Simulation summary

Formula & Symmetry & System & Method & Surface formation energy [J/m2] \\
\hline
FeMoAs2 & Pmn21, no. 31 & (100) face, film thickness 10.0 Å & PBE & 1.40 \\
FeSi-type manganese monosilicide & - & (001) face, film thickness 4.5 Å & PBE & 2.02 \\
L12 PtNi3 & - & (111) face, film thickness 6.3 Å & EAM (force field) & 2.24 \\
VTaC2 & R-3m & (11-20) surface, 7.7 Å film & PBE & 3.20 \\